First-principles data

- ordered MoSe$_{0.75}$Te$_{1.25}$ (space group No. 6): rVV10 shortest Te–neighbor distance in the first coordination shell 2.734 Å, maximum first-shell bond length around tellurium 2.839 Å